Simulation summary

HSE06 predicts that Sb_{Y} in cubic Y2O3 (charge -3, spin 1/2, on the Y site with 6 O at a mean 2.28 Å, about C2 symmetry, nucleus: O with 1 Sb at 2.15 Å and 3 Y at 2.15 to 2.18 Å, 2.15 Å from the atom with the most spin, mean of 2 alike) (remark: this charge is never the stable one) has a ¹⁷O principal hyperfine coupling constant (smallest in magnitude) of -10.7 MHz, an oxygen-17 hyperfine interaction tensor eigenvalue with the middle absolute value of -11.8 MHz, a ¹⁷O A-tensor eigenvalue of largest magnitude of -50.5 MHz and a core contribution to the ¹⁷O Fermi contact term of 10.1 MHz.

HSE06 predicts that the Sr_{Hf}-Ta_{Hf} associate in ordered Hf0.5Zr0.5O2 [#7] (polar orthorhombic phase, Hf and Zr in alternate (001) planes, charge -2, spin 1/2, about C1 symmetry, nucleus: O with 1 Ta at 2.13 Å, 2 Zr at 2.17 to 2.20 Å and 1 Hf at 2.24 Å, 2.13 Å from the atom with the most spin) has a ¹⁷O principal hyperfine coupling constant (smallest in magnitude) of 4.27 MHz, an oxygen-17 hyperfine interaction tensor eigenvalue with the middle absolute value of 5.33 MHz, a ¹⁷O A-tensor eigenvalue of largest magnitude of -6.63 MHz and a core contribution to the ¹⁷O Fermi contact term of 1.58 MHz.

HSE06 predicts that C on Al's site next to Ga on Al's site in alpha-Al2O3 [R-3c] (charge 0, spin 1/2, about C1 symmetry, nucleus: O with 4 Al at 1.84 to 1.97 Å, 2.57 Å from the atom with the most spin) (remark: this charge is never the stable one) has a ¹⁷O principal hyperfine coupling constant (smallest in magnitude) of -3.70 MHz, an oxygen-17 hyperfine interaction tensor eigenvalue with the middle absolute value of -3.90 MHz, a ¹⁷O A-tensor eigenvalue of largest magnitude of -11.9 MHz and a core contribution to the ¹⁷O Fermi contact term of 1.70 MHz.

HSE06 predicts that the Mg_{Hf}-W_{Hf} associate in baddeleyite-type HfO2 (charge -1, spin 1/2, about C1 symmetry, nucleus: O with 1 W at 1.96 Å, 1 Hf at 2.03 Å and 1 Mg at 2.04 Å, 1.96 Å from the atom with the most spin) has a ¹⁷O principal hyperfine coupling constant (smallest in magnitude) of 5.10 MHz, an oxygen-17 hyperfine interaction tensor eigenvalue with the middle absolute value of 6.23 MHz, a ¹⁷O A-tensor eigenvalue of largest magnitude of -12.4 MHz and a core contribution to the ¹⁷O Fermi contact term of 2.46 MHz.

HSE06 predicts that Y on Ge's site next to a vacancy of O in α-quartz GeO2 [P3121] (charge 0, spin 1/2, about C1 symmetry, nucleus: O with 2 Ge at 1.75 to 1.77 Å, 1.77 Å from the atom with the most spin) (remark: this charge is never the stable one) has a ¹⁷O principal hyperfine coupling constant (smallest in magnitude) of -5.71 MHz, an oxygen-17 hyperfine interaction tensor eigenvalue with the middle absolute value of -6.80 MHz, a ¹⁷O A-tensor eigenvalue of largest magnitude of -52.8 MHz and a core contribution to the ¹⁷O Fermi contact term of 12.4 MHz.